{"compound": "Cs2H4AsP", "space_group": "Imm2", "method": "RPA@r2SCAN", "CsH2As–CsH2P mixing energy (Amm2 endmembers as reference) [meV/atom]": 3.132}